{"formula": "GeSiO4", "sg": "Cmmm", "case": "(010) surface, 9.2 Å film", "xc": "PBEsol", "electron affinity χ [eV]": 5.6}
{"formula": "InBiSb4Se6Te3", "case": "two-dimensional crystal", "xc": "HSE06", "remark": "doubtful", "electron affinity χ [eV]": 4.6}
{"formula": "BiSbSeTe2", "sg": "Pm", "case": "two-dimensional crystal, 2L", "xc": "PBE+D3", "remark": "doubtful", "electron affinity χ [eV]": 4.2}
{"formula": "Pb6SeS5", "sg": "C2/m", "case": "(010) facet, t_film = 12.8 Å", "xc": "optB88-vdW", "electron affinity χ [eV]": 3.6}
{"formula": "t-HfO2", "case": "(100) facet, t_film = 14.1 Å", "expt.": "HfO2 (phase not stated): electron affinity 2.7 eV", "xc": "PBE", "electron affinity χ [eV]": 1.9}
{"formula": "ordered ZnSe0.5Te0.5", "sg": "P3m1", "case": "(11-20) facet, t_film = 8.3 Å", "xc": "PBEsol", "electron affinity χ [eV]": 3.6}
{"formula": "ordered Zr0.5Ti0.5S2", "sg": "P2_1/m", "case": "(010) facet, t_film = 7.3 Å", "xc": "PBE", "electron affinity χ [eV]": 5.0}
{"formula": "Mo3Se2STe3", "case": "two-dimensional crystal", "xc": "HSE06@PBE", "remark": "doubtful", "electron affinity χ [eV]": 3.1}
{"formula": "Ba2Sn", "sg": "Pnma", "case": "(010) surface, 11.1 Å film", "xc": "WC", "electron affinity χ [eV]": 2.0}
{"formula": "WS2", "case": "neutral S-on-W antisite in a sheet, 36-atom cell", "xc": "HSE06", "electron affinity χ [eV]": 4.7}
{"formula": "alpha-Ga2O3", "case": "(0001) facet, t_film = 6.8 Å", "expt.": "Ga2O3 (β): electron affinity 4 eV (bulk)", "xc": "PW91", "electron affinity χ [eV]": 4.3}
{"formula": "InGaAlAs3", "sg": "P3m1", "case": "(11-20) facet, t_film = 8.2 Å", "xc": "HSE06@PBE", "electron affinity χ [eV]": 3.8}
{"formula": "YScInN3", "case": "(010) film, about 7 Å thick (on the ordered crystal's own axes)", "xc": "LDA", "electron affinity χ [eV]": 3.1}
{"formula": "Zn2SSe", "sg": "P63mc", "case": "(10-10) surface, 6.8 Å film", "xc": "HSEsol", "electron affinity χ [eV]": 3.8}
{"formula": "YIn2N3", "sg": "Immm", "case": "(010) facet, t_film = 9.6 Å", "xc": "PBE0@PBE", "electron affinity χ [eV]": 3.0}
{"formula": "tetragonal ZrO2", "case": "(100) facet, t_film = 9.0 Å", "expt.": "ZrO2 (phase not stated): electron affinity 2.5 eV", "xc": "HSE06", "electron affinity χ [eV]": 1.5}
{"formula": "Bi2Te2S", "case": "sheet", "xc": "PBE+D3(BJ)", "electron affinity χ [eV]": 4.8}
{"formula": "Sc4AlGaN6", "sg": "C2/m", "case": "(010) surface, 13.8 Å film", "xc": "vdW-DF-cx", "electron affinity χ [eV]": 2.4}
{"formula": "MgZnO2", "sg": "R-3m", "case": "(10-10) surface, 4.3 Å film", "xc": "PBEsol", "electron affinity χ [eV]": 3.2}
{"formula": "ordered Rb0.5K0.5Cl", "sg": "R-3m", "case": "(11-20) facet, t_film = 6.8 Å", "xc": "PBEsol", "electron affinity χ [eV]": 1.5}
{"formula": "CdPSe3", "sg": "R-3", "case": "sheet, 1 layer", "xc": "LAK", "electron affinity χ [eV]": 3.9}
{"formula": "GeSb2Se2Te2", "case": "two-dimensional crystal", "xc": "rVV10", "remark": "doubtful", "electron affinity χ [eV]": 5.5}
{"formula": "ordered GeS0.5Se0.5", "sg": "P2_1/m", "case": "two-dimensional crystal, 2L", "xc": "MS2", "electron affinity χ [eV]": 3.5}
{"formula": "Te8S", "sg": "C2", "case": "(100) facet, t_film = 14.7 Å", "xc": "PBEsol", "electron affinity χ [eV]": 4.2}
{"formula": "ordered Sn0.5Ge0.5O2", "sg": "I4_1/a", "case": "(001) facet, t_film = 8.0 Å", "xc": "PBE", "electron affinity χ [eV]": 6.4}
{"formula": "ZnSiO3", "sg": "C2/m", "case": "(100) facet, t_film = 14.9 Å", "xc": "revPBE", "electron affinity χ [eV]": 4.6}
{"formula": "InAs", "case": "(110) film, about 9 Å thick", "xc": "PBE", "electron affinity χ [eV]": 4.0}
{"formula": "CdSnCl4", "sg": "C2/m", "case": "two-dimensional crystal, 2L", "xc": "LDA", "electron affinity χ [eV]": 4.2}
{"formula": "CdTeMoO6", "sg": "P-42_1m", "case": "two-dimensional crystal, 2L", "xc": "r2SCAN+rVV10", "electron affinity χ [eV]": 4.8}
{"formula": "SnSSe", "sg": "C2/m", "case": "sheet, 3 layers", "xc": "LDA", "electron affinity χ [eV]": 5.4}
{"formula": "ordered Bi2S1.5Se1.5", "sg": "C2/m", "case": "two-dimensional crystal, 1-layer", "xc": "HSE06@PBE", "electron affinity χ [eV]": 4.9}
{"formula": "chalcopyrite ZnSnSb2", "case": "(110) facet, t_film = 8.9 Å", "xc": "PBEsol", "electron affinity χ [eV]": 4.5}